With PBEsol+DMFT, we obtain for BaV2MoO8 (C2/m) a largest long-lived d-shell local moment in the paramagnetic state of 1.275 μB and a maximum instantaneous local moment of a d shell of 1.904 μB.
With PBEsol+DMFT, we obtain for the point defect Mn_Co in PdCoGe (P-62m, no. 189) (substitution level 1/9) (remark: not the ground state) a largest long-lived d-shell local moment in the paramagnetic state of 3.791 μB and a maximum instantaneous local moment of a d shell of 3.889 μB.
With PBEsol+DMFT, we obtain for the (100) surface of FeIr2Pt (I-4m2) (5.7 Å film) a largest long-lived d-shell local moment in the paramagnetic state of 2.708 μB and a maximum instantaneous local moment of a d shell of 2.892 μB.
With PBEsol+DMFT, we obtain for Pt7Ni (Fm-3m, no. 225) a largest long-lived d-shell local moment in the paramagnetic state of 0.796 μB and a maximum instantaneous local moment of a d shell of 1.054 μB.
With PBEsol+DMFT, we obtain for Co2PtNi9 (P-3m1, no. 164) a largest long-lived d-shell local moment in the paramagnetic state of 1.552 μB and a maximum instantaneous local moment of a d shell of 1.854 μB.
Calculations on Mn3FeAl4 (P4/mmm, no. 123) with PBEsol+DMFT yield a largest long-lived d-shell local moment in the paramagnetic state of 2.097 μB and a maximum instantaneous local moment of a d shell of 2.648 μB.
Calculations on the PdNi4Cu4(100) surface (I4/mmm, no. 139) (film thickness 7.6 Å) with PBEsol+DMFT yield a largest long-lived d-shell local moment in the paramagnetic state of 0.629 μB, a maximum instantaneous local moment of a d shell of 1.027 μB and a mass enhancement factor of 2.538.
With PBEsol+DMFT, we obtain for the (100) surface of ScTiTaO6 (P42nm) (4.7 Å film) a largest long-lived d-shell local moment in the paramagnetic state of 0.032 μB and a maximum instantaneous local moment of a d shell of 1.190 μB.